DFT results

When orthorhombic YSeO₃Br (Pnma) is calculated with r2SCAN meta-GGA, the convex hull distance ΔE_hull is 0.0 meV atom⁻¹, the cohesive energy is 4.87 eV atom⁻¹ and the crystal density is 4.21 g cm⁻³.
We ran r2SCAN+rVV10 on Mg5BiSb2 (Immm) and found that its N(EF) with SOC is 0.20 per eV per atom.
We ran r2SCAN meta-GGA on orthorhombic IrCr (Pnma) and found that its electronic DOS at the Fermi energy is 0.84 per eV per atom.
When triclinic C₂₀H₂₀MnN₆O₁₀ (P1̄) is calculated with r2SCAN+rVV10 shifted to the HSE06 gap, the n(589 nm) at 25° from c is 1.13, the refractive index n at 30° from [010] (λ = 589 nm) is 1.55 and the 589 nm refractive index along an indicatrix axis inclined at 38° to a is 1.76.
We ran r2SCAN meta-GGA on Fe2CoRh (P4/mmm) and found that its average Bader charge of Fe is 0.46 e, its average Bader charge of Co is -0.22 e and its average Bader charge of Rh is -0.70 e.
We ran r2SCAN meta-GGA on LaPdCu4 (F-43m) and found that its wavelength at the reflectance minimum is 660 nm and its reflectivity at the dip is 48 %.
When UOs2 (Fd-3m) is calculated with r2SCAN meta-GGA, the electronic DOS at the Fermi energy is 1.27 per eV per atom.
We ran r2SCAN meta-GGA on Ti5InBi2 (I4/mcm) and found that its partial DOS of Ti 3d states at EF per eV and Ti atom is 1.20, its partial DOS of In 5s states at EF per eV and In atom is 0.003, its partial DOS of In 5p states at EF per eV and In atom is 0.11, its partial DOS of Bi 6s states at EF per eV and Bi atom is 0.007 and its partial DOS of Bi 6p states at EF per eV and Bi atom is 0.052.
When Mg3Au4Al7 (C2/m) is calculated with r2SCAN meta-GGA, the reflectivity at 450 nm is 71 %, the reflectivity at 550 nm is 68 %, the reflectivity at 633 nm is 68 % and the reflectivity at 650 nm is 68 %.
We ran r2SCAN+rVV10 on monoclinic VZr₂Te₄ (C2/m) and found that its net magnetic moment μ is 0.00 μB per atom.
When orthorhombic Al₆Ir₅Rh (Cmmm) is calculated with r2SCAN meta-GGA, the average QTAIM atomic volume of Rh is 19.8 Å^3, the average QTAIM atomic volume of Ir is 23.1 Å^3 and the average QTAIM atomic volume of Al is 4.2 Å^3.
We ran r2SCAN meta-GGA on cubic Zn₂RhNb (F4̄3m) and found that its atomic volume is 14.7 Å³/atom.
We ran r2SCAN meta-GGA on BaMg4In2 (R-3m) and found that its electronic DOS at the Fermi energy is 0.40 per eV per atom.
We ran r2SCAN+U on Tl4MnPu3O12 (Im-3m) and found that its calculated band gap is 0.88 eV.
We ran r2SCAN+rVV10 on monoclinic Pu₂LaRb₃S₆ (C2/m) and found that its convex hull distance ΔE_hull is 1 meV atom⁻¹, its cohesive energy is 4.75 eV atom⁻¹, its crystal density is 5.12 g cm⁻³ and its formation energy with SOC is -2.019 eV atom⁻¹.
We ran r2SCAN+rVV10 on BaLaAuS3 (Pnma) and found that its formation energy from the elements is -1.89 eV atom⁻¹.